DFT results

Task: estimate the PBEsol + Boltzmann transport with a constant mean free path result for hexagonal PbTaSe2 [P-6m2] (r2SCAN structure) (remark: the same calculation in r2SCAN missed its lab check; the lattice has imaginary phonons at 295 K in one or more functionals; a component's sign depends on the scattering that is assumed; so anisotropic that a polycrystal's value can lie far from the mean).
Answer: low-field ordinary Hall constant at 295 K for a field applied along the a direction (positive if hole-like) 5.08 ×10⁻¹⁰ m³/C, low-field ordinary R_H (295 K, H ∥ c) 3.47 ×10⁻¹⁰ m³/C and directionally averaged low-field Hall coefficient R_0 at T = 295 K 4.54 ×10⁻¹⁰ m³/C

Task: estimate the rev-vdW-DF2 result for the reaction MoO2I2* → MoO2I* + I* on Mo(321) (remark: this method missed its lab check; it probably has a faster way to split).
Answer: activation energy from the adsorbed reactant 0.19 eV and energy of the activated complex relative to the reactant in the gas phase -6.87 eV

Task: estimate the transition-state theory on HSE06-D3(BJ)//r2SCAN+rVV10 result for aniline adsorbed on NH2/NH-terminated amorphous Si3N4 (4.3 NH2/nm², 4.3 NH/nm²) (1.16 nm² cell) (remark: not checked against measurements; one patch of a glass that a learned potential made; the reference surface relaxed to a lower form; the slab has a lower form).
Answer: activation energy of non-dissociative desorption at 250 °C (Arrhenius) 0.87 eV, log10 of the molecular desorption rate constant in s⁻¹ at 150 °C 6.8, log10 of the molecular desorption rate constant in s⁻¹ at 250 °C 8.8, log10 of the molecular desorption rate constant in s⁻¹ at 350 °C 10.1 and log10 of the molecular desorption rate constant in s⁻¹ at 450 °C 11.0

Q: What does r2SCAN + spin-orbit coupling + Boltzmann transport with a constant relaxation time give for cubic Ca3Ir4Ge4 [I-43m] (r2SCAN structure) (remark: the same calculation in r2SCAN missed its lab check on Hall coefficients for a constant mean free path)?
A: The ordinary low-field Hall coefficient R_H at 295 K (negative for electrons) is -14.8 ×10⁻¹⁰ m³/C.

Task: estimate the transition-state theory on optB88-vdW//r2SCAN+rVV10 result for the reaction [C4H9S]* + ZrCl4 → Cl* + [C4H9S]ZrCl3* at a full inhibitor layer of butanethiol (bound by BuSH → C4H9S* + ½ H2; 5.6 per nm²), less one molecule per cell, on bare TiN(100) (1.78 nm² cell, gas at 10 Pa) (remark: not checked against measurements; from a constrained structure, not a true saddle; its electronic state is in doubt; the reference layer relaxed to a lower form; with estimated vibrations).
Answer: Arrhenius activation energy E_a with the adsorbed state as initial state, T = 250 °C 1.12 eV and log10 of the surface reaction rate constant relative to the adsorbed state, k in s⁻¹, T = 250 °C 0.4

Task: estimate the r²SCAN result for a Ga atom (bonded to 4 O; 3.92 Å from the defect) at an O vacancy holding one H (charge -1; as H on metal; the missing O was bonded to 1 In, 1 Ga and 2 Zn; nearest metals Ga at 1.9 Å, Zn at 2.0 Å, In at 2.2 Å, Zn at 2.7 Å and Ga at 3.5 Å) in low-density a-InGaZnO4 model with ρ = 5.53 g·cm⁻³ (remark: such values missed their lab check; a learned potential made the glass; it may ionize in a larger cell; metals trap two of the electrons, and in HSE06 such forms are almost never as stable as charge +1).
Answer: C_Q(⁷¹Ga) 10.9 MHz and η_Q 0.67

Task: estimate the HSE06 (relaxed in HSE06) result for an O vacancy in amorphous In-Ga-Zn oxide (In:Ga:Zn = 4:2:3) (168-atom sample no. 6, Fermi level at the conduction band minimum, against ½O2) (remark: a learned potential made the glass; not checked against measurements; corrected for the glass's own relaxation).
Answer: formation energy of the most favorable site in the +2 charge state 2.06 eV

Task: estimate the PBE0-D3(BJ)//ωB97X-D3(BJ) result for gaseous PF2Br (name: bromodifluorophosphine) (remark: not checked against measurements).
Answer: adiabatic ionisation potential (AIP) 10.24 eV, adiabatic electron affinity 0.96 eV and vertical detachment energy of the anion 3.54 eV

Task: estimate the PBEsol (partly with r2SCAN force constants) + T-matrix and Boltzmann transport result for C on Ge's site in diamond-cubic Ge [Fd-3m] (neutral, 1e20 defects/cm³, 300 K, relaxation-time approximation) (remark: the same calculation in r2SCAN missed its lab check; the host's gap nearly or wholly closes in this functional; sensitive to a small gap between the defect's levels).
Answer: vibrational frequency below which modes carry 50% of the phonon heat flux 1.1 THz and phonon MFP at 50% thermal conductivity accumulation 700 nm

Task: estimate the harmonic transition-state theory on optB88-vdW//rev-vdW-DF2 result for Cl* + Si2H6* → HCl* + SiH3SiH2* on Si-terminated TaSi2(10-12) (remark: the same calculation in rev-vdW-DF2 missed its lab check on barriers; a lower path, on which other bonds change too, may exist).
Answer: log10 of the reverse rate coefficient in s⁻¹ per surface site at 300 °C, for unit coverages of the reacting species 5.2

Q: What does PBE0-D3(BJ)/SMD//B3LYP-D4 give for Si–O scission by H3PO4(aq) in the Si(OH)3-OAs(OH)2 cluster representing As-doped oxide (3 further explicit waters, etchant at 1 mol/L, an alternative to the lowest path found, associative path) (remark: this method missed its lab check)?
A: The Δ‡G at 25 °C (greatest increase from the reactants or any preceding local minimum) is 64.9 kJ/mol.

Q: What does PBEsol + Boltzmann transport with a constant relaxation time give for orthorhombic Ca2Pd2Ag [Immm] (r2SCAN structure, axes a < b < c) (remark: the same calculation in r2SCAN missed its lab check on Hall coefficients for a constant mean free path)?
A: The low-field ordinary Hall constant at 295 K for a field applied along the a direction (positive if hole-like) is -2.28 ×10⁻¹⁰ m³/C, the ordinary low-field Hall coefficient R_H for B ∥ b at 295 K (negative for electrons) is -4.03 ×10⁻¹⁰ m³/C, the low-field ordinary R_H (295 K, H ∥ c) is -1.37 ×10⁻¹⁰ m³/C and the directionally averaged low-field Hall coefficient R_0 at T = 295 K is -2.56 ×10⁻¹⁰ m³/C.